Computed values

[PBEsol] triclinic Au5GaSn4 (P1, no. 1), neutral Au-site vacancy (site 4 of 5), simulation box of 30 atoms: density of states within about 0.4 eV of the Fermi level = 0.396 states/eV per atom
[PBEsol] rhombohedral Ti3Mo2Al2C3 (R3m, no. 160), neutral Mo-site vacancy (site 1 of 2), simulation box of 40 atoms: density of states within about 0.4 eV of the Fermi level = 0.431 states/eV per atom